## SrCu2AsSb [P4/nmm], (100) surface, 4.4 Å film
DFT (r2SCAN) results
density of states N(E) averaged over approximately E_F ± 0.2 eV: 0.432 states/eV per atom

## orthorhombic calcium hafnate [Pnma], neutral V_Hf, 40 atoms per supercell
DFT (r2SCAN) results
net spin magnetization integrated over the cell: 4 Bohr magnetons
maximum site-projected spin moment: 0.715 Bohr magnetons

## LaLuO2Bi2S4 [Imma]
SevenNet-0+D3(BJ) (machine-learned potential) results
G_Hill: 24.08 GPa
E_VRH: 65.21 GPa
frequency of the highest optical mode at Γ in the computed cell: 570.9 cm^-1
energy of mixing ΔE_mix (reference states: LuOBiS2 and LaOBiS2, both in space group P4/nmm): 6.504 meV/atom
VRH Poisson's ratio: 0.354

## chalcopyrite-type silver iron sulfide, neutral S_Ag, 40 atoms per supercell
DFT (LDA) results
net spin magnetization integrated over the cell: 1 Bohr magnetons
maximum site-projected spin moment: 3.239 Bohr magnetons